First-principles data

HSE06 run on monoclinic zirconium(IV) oxide [#14], La atom occupying a Zr lattice site neighboring a F atom occupying an O lattice site (remark: the host may rearrange around F_O–La_Zr(+2); the host may rearrange around La_Zr(+1)) finished: binding energy for (F_O–La_Zr) (q = +2) from F_O (q = +1) + La_Zr (q = +1) (positive means attraction) = 0.20 eV
PBE0 run on baddeleyite-type hafnium(IV) oxide, Sn atom occupying a Hf lattice site neighboring a Sn atom occupying a Hf lattice site finished: binding energy for (Sn_Hf–Sn_Hf) (q = +1) from Sn_Hf (q = 0) + Sn_Hf (q = +1) (positive means attraction) = 0.08 eV, binding energy for (Sn_Hf–Sn_Hf) (q = 0) from Sn_Hf (q = 0) + Sn_Hf (q = 0) (positive means attraction) = 0.04 eV, binding energy for (Sn_Hf–Sn_Hf) (q = -2) from Sn_Hf (q = -2) + Sn_Hf (q = 0) (positive means attraction) = 0.22 eV
PBE0 run on low quartz (silicon(IV) oxide), H interstitial neighboring the H interstitial finished: binding energy for (H_i–H_i) (q = 0) from H_i (q = -1) + H_i (q = +1) (positive means attraction) = 3.71 eV
HSE06 run on α-Al2O3 [R-3c], Ga on Al's site next to Ti on Al's site (remark: some electrons of Ga_Al(-2) may be the host's own) finished: binding energy for Fermi energy at the conduction band edge (positive means attraction) = -0.57 eV
HSE06 run on ordered Hf0.5Zr0.5O2 [#7], Y atom occupying a Hf lattice site neighboring an Y atom occupying a Hf lattice site, alloy in an ordered configuration finished: binding energy for Fermi energy at mid-gap (positive means attraction) = -0.18 eV, binding energy for Fermi energy at the conduction band edge (positive means attraction) = -0.18 eV, binding energy for neutral pair from neutral constituents (positive means attraction) = 0.18 eV
HSE06 run on beta-Ga2O3 [C2/m], Ge on Ga's site next to Zn on Ga's site finished: binding energy for (Ge_Ga–Zn_Ga) (q = +2) from Ge_Ga (q = +1) + Zn_Ga (q = +1) (positive means attraction) = -0.14 eV, binding energy for (Ge_Ga–Zn_Ga) (q = +1) from Ge_Ga (q = +1) + Zn_Ga (q = 0) (positive means attraction) = 0.24 eV, binding energy for (Ge_Ga–Zn_Ga) (q = 0) from Ge_Ga (q = +1) + Zn_Ga (q = -1) (positive means attraction) = 0.51 eV
HSE06 run on gallium mononitride, O atom occupying a N lattice site neighboring a Ge atom occupying a Ga lattice site finished: binding energy for (Ge_Ga–O_N) (q = +2) from Ge_Ga (q = +1) + O_N (q = +1) (positive means attraction) = -0.85 eV, binding energy for (Ge_Ga–O_N) (q = 0) from Ge_Ga (q = +1) + O_N (q = +1) + 2 e⁻ (positive means attraction) = 0.32 eV
HSE06 run on indium gallium zinc oxide [#10], vacancy on the Ga sublattice neighboring antisite Zn on the Ga sublattice, alloy in an ordered configuration (remark: the host may rearrange around Zn_Ga–v_Ga(0); the host may rearrange around v_Ga(0); v_Ga can rearrange into a lower defect) finished: binding energy for (Zn_Ga–V_Ga) (q = 0) from Zn_Ga (q = 0) + V_Ga (q = 0) (positive means attraction) = 1.16 eV
HSE06 run on 4H-carborundum, F interstitial neighboring an Al atom occupying a Si lattice site finished: binding energy for Fermi energy at the valence band edge (positive means attraction) = 1.09 eV, binding energy for Fermi energy at mid-gap (positive means attraction) = -0.01 eV, binding energy for Fermi energy at the conduction band edge (positive means attraction) = -0.15 eV, binding energy for neutral pair from neutral constituents (positive means attraction) = 2.97 eV
HSE06 run on hexagonal La2O3 [P-3m1], Al on La's site next to a vacancy of La (remark: the host may rearrange around Al_La–v_La(0); Al_La–v_La can rearrange into a lower defect; the host may rearrange around v_La(0)) finished: binding energy for Fermi level at the host's own trapped hole's level (positive means attraction) = 0.06 eV, binding energy for neutral pair from neutral constituents (positive means attraction) = 0.49 eV
r2SCAN run on aluminium nitride, H interstitial neighboring a Sc atom occupying an Al lattice site finished: binding energy for (Sc_Al–H_i) (q = +1) from Sc_Al (q = 0) + H_i (q = +1) (positive means attraction) = 0.47 eV, binding energy for (Sc_Al–H_i) (q = -1) from Sc_Al (q = 0) + H_i (q = -1) (positive means attraction) = 0.52 eV